formula	space group	system	theory	remark	Seebeck coefficient at 600 K (doping 1e+18 per cm³) [μV/K]	Seebeck coefficient at 600 K (doping 1e+19 per cm³) [μV/K]	Seebeck coefficient at 600 K (doping 1e+20 per cm³) [μV/K]	Seebeck coefficient at 600 K (doping 1e+21 per cm³) [μV/K]
monoclinic SrTeSe2	Pm	conduction electrons	HSE06 + SOC	-	-462	-275	-134	-60
monoclinic CaSeO3 (calcium selenite)	P21/c	p-type conduction	HSE06 + SOC	-	810	612	414	215
monoclinic Cu2HgSiSe3S	Cm	p-type conduction	r²SCAN + SOC	The undoped crystal's own electrons and holes change the coefficient by 10 μV/K or more up to 10¹⁹ per cm³ at 600 K and up to 10²⁰ at 900 K, and the second set's often at heavier doping and lower temperature too. Those values, of which some even have their sign reversed, hang on the gap, and on giving electrons and holes the same relaxation time. r2SCAN usually makes a gap too narrow. HSE06 gives these bands a gap of 1.05 eV	-11	456	301	148
orthorhombic MoCr2Si6	C222	p-type conduction	r²SCAN + SOC	The undoped crystal's own electrons and holes change the coefficient by 10 μV/K or more up to 10¹⁹ per cm³ at 600 K and up to 10²⁰ at 900 K, and the second set's often at heavier doping and lower temperature too. Those values hang on the gap, and on giving electrons and holes the same relaxation time. HSE06 gives these bands a gap of 1.10 eV	125	398	273	132
monoclinic SrZnAs2O7	P21/c	p-type conduction	r²SCAN + SOC	The holes are so heavy that they may hop rather than move in bands, which the calculation assumes	807	608	410	211
half-Heusler ScRhTe	-	p-type conduction	r²SCAN + SOC	The undoped crystal's own electrons and holes change the coefficient by 10 μV/K or more up to 10¹⁹ per cm³ at 900 K, and the second set's often at heavier doping and lower temperature too. Those values hang on the gap, and on giving electrons and holes the same relaxation time. r2SCAN usually makes a gap too narrow. HSE06 gives these bands a gap of 0.91 eV	526	334	164	64
rhombohedral UO2F2 (uranyl fluoride)	R-3m	p-type conduction	r²SCAN + SOC	-	752	554	357	171
monoclinic IrSbS4	C2/m	p-type conduction	r²SCAN + SOC	The undoped crystal's own electrons and holes change the coefficient by 10 μV/K or more up to 10¹⁸ per cm³ at 900 K, and the second set's often at heavier doping and lower temperature too. Those values hang on the gap, and on giving electrons and holes the same relaxation time. r2SCAN usually makes a gap too narrow. HSE06 gives these bands a gap of 1.78 eV	760	561	363	170